Computed values

Formula  Space group  System  Method  Remark  Result  lab value
NbIr  Pmma  -  HSE06  -  theoretical band gap 0.00 eV  NbIr (phase not stated): band gap 0 eV (a metal, no gap)
HgZn3O4  No. 31  Se_O defect (site 2 of 3), substituted fraction x = 1/16  HSE06  doubtful: it includes the strain energy of another functional's geometry  substitution energy 1.71 eV  -
Sc5Fe  No. 12  (100) facet, 20.4 Å thick  r2SCAN  -  work function 3.10 eV  -
Mg3MoN3  No. 63  (001) facet, 6.7 Å thick  r2SCAN  -  surface energy 1.03 J/m2  -
ZrPt6Ag  No. 123  -  HSE06  -  bulk modulus 226 GPa  -
Hf2Rh2Au  No. 127  -  optB86b-vdW  doubtful: it includes the strain energy of another functional's geometry  energy of formation -0.74 eV/atom  -
ZrPtGe  No. 62  (001) facet, 15.3 Å thick  r²SCAN+SOC  -  surface energy 2.19 J/m2  -
VPtSe3Te  No. 6  sheet, thickness of 2 layers  rVV10  -  density of states within about 0.2 eV of the Fermi level 0.432 states/eV per atom; spin polarisation near the Fermi level 68.99 %; largest spin moment on one atom 1.096 μB  -